| Compound | Space group | System | Theory | Remark | Result |
|---|---|---|---|---|---|
| Ge-Ge + O complex at a regular bond near the GeO2/Ge(001) interface | - | located in Ge, interface 1 at a distance of 1.1 Å | HISS | one site in one model; not checked against measurements | energy change on passivation, with atoms exchanged with O2 molecules and the Fermi level at the centre of the germanium band gap (negative if energy is released) -2.56 eV; passivation reaction energy (negative if exothermic) from H2O, releasing H2, Fermi level at mid-gap of Ge 0.20 eV |
| H migration toward the interior of θ-CuAl2 at its Al-terminated (001) surface | - | H overlayer of areal density 9.6 nm⁻² (7 atoms per cell), most weakly held atom penetrating from its optimal site no more than 2.15 Å beneath the surface to its optimal site 2.15 to 5 Å beneath it, remainder left adsorbed | rev-vdW-DF2 | not checked against measurements; a lower minimum on the outer side makes the barrier from there higher; the saddle leads to a state with another adatom moved; not the effective barrier, as the route passes a lower minimum that would trap the atom | transition-state energy relative to the initial state, excluding zero-point energy 0.55 eV |
| a-InZnO (In:Zn = 1:5) | - | Zn atom (bonded to 4 O; 3.79 Å from the defect) at interstitial H (charge +1; as a hydroxyl; nearest metals Zn at 2.3 Å, Zn at 2.4 Å, Zn at 2.8 Å, Zn at 2.8 Å and Zn at 2.8 Å) | r2SCAN | not checked against measurements; a learned potential made the glass; without the cell's charged background, about 0.2 eV higher per unit of positive charge; with the core hole its sign may differ | initial-state Zn 1s core-level shift (CLS) from the mean Zn binding energy in the defect-free film -0.07 eV; Zn 1s BE shift (initial state only, same atom, defective minus pristine) 0.05 eV |
| symmetric Σ9 (221)[1-10] tilt boundary with Mn-for-Ni substitution in NiAl (CsCl prototype) | - | solute concentration per unit boundary area: 4.06 nm⁻² | LDA + Landauer transport | the same calculation in r2SCAN missed its lab check on pure metals' clean boundaries; a lower structure may exist; the functionals differ widely on the added resistance; what a magnetic solute adds depends strongly on the functional; may not be converged | ΔγGB (specific resistance change from the clean GB) 0.050 fΩ m²; Sharvin-corrected specific resistance 1.09 fΩ m²; mean electron reflection probability 53.8 %; area-normalized Landauer conductance 0.4926 ×10¹⁵ S/m² |
| diffusion of the interstitial H along the coincidence interface of Al3Sc(111) with Ti(0001) | - | matched at 1:4 surface cells, rotated by 0°, Ti strained by -1.6% and -1.6% | RPBE | the same calculation in r2SCAN missed its lab check; an idealized interface | migration energy barrier in the [10-1] direction 0.81 eV; migration energy barrier in the [-12-1] direction 0.81 eV; excess migration barrier over bulk for the easiest direction 0.67 eV; migration barrier in the easiest direction minus the bulk's, plus the segregation energy -0.67 eV |
| a-GaZnO (Ga:Zn = 1:5) | - | O atom (bonded to 1 Ga and 3 Zn at 1.84 to 2.04 Å), defect-free, melt-quenched sample 5 | r2SCAN | such values missed their lab check; a learned potential made the glass | electric quadrupole coupling constant C_Q of the O-17 nucleus 3.07 MHz; ηQ 0.73 |
| trigonal Ta2N | P-31m | argon hopping between interstitial positions, rate-limiting transition state for 3D diffusion, Ar with 4 Ta and 3 N neighbors | r2SCAN | - | shortest argon-tantalum distance 2.30 Å; shortest argon-nitrogen distance 2.39 Å; Ar offset from the nearest ideal Ta position 1.71 Å; Ar jump distance 1.78 Å |
| Mn diffusion along the coincidence interface of Cu(111) with Al-terminated wurtzite AlN(0001) | - | commensurate 13:9 interface supercell, rotated 13.9°, AlN strained -2.2%/-2.2% | RPBE | the same calculation in r2SCAN missed its lab check; an idealized interface | migration energy of the Mn–vacancy pair on Cu sites along [-101] 0.69 eV; migration energy of the Mn–vacancy pair on Cu sites along [1-21] 0.69 eV |
| gas-phase protolysis SiH(N(CH3)2)3 + CH3SH → Si(N(CH3)2)3(SCH3) + H2 | - | - | r²SCAN-D4//ωB97X-D3(BJ) | - | ΔH of reaction at 298 K -61.1 kJ mol⁻¹ |
| second intermediate in the aqueous cleavage of the Si-H bond of Si(OH)-H on an edge of a ten-atom cage cut from silicon and capped with H, as on a (100) face (a cluster model of silicon) by water (helped by NH3) | - | 3 further explicit waters, etchant at 1 mol/L, associative path; at this point: with the bond broken and a new group on the center | B3LYP-D4/C-PCM | - | Si–H_LG distance (LG: leaving group) 3.460 Å |
| Ge(111) with a single hydrogen atom chemisorbed on each first-layer germanium atom | - | etch step (*Ge)SiH2(OH) + HF(g) → *GeH + SiH2F(OH)(g) (HF breaking the last Si-Ge back bond), computational cell spanning 1.25 nm² in the surface plane | r²SCAN+rVV10 | this method missed its lab check on barriers | ΔE‡ relative to the adsorbed reactants 1.48 eV; E(TS) − E(separated reactants) 1.06 eV; reverse barrier height measured from the adsorbed product state 2.36 eV |
| Cl diffusion along the coincidence interface of Cu(111) with Ru(0001) | - | 13:12 lattice match, 16.1° rotation, strains of -2.7% and -2.7% in Ru | PBEsol | the same calculation in r2SCAN missed its lab check; an idealized interface | diffusion activation energy along [-101], including any defect formation 1.61 eV; diffusion activation energy along [1-21], including any defect formation 1.61 eV; change in diffusion activation energy from bulk to boundary (direction of lowest activation energy) 0.02 eV; activation energy of the triple product sδD_gb minus that of bulk diffusion (easiest direction) -0.44 eV |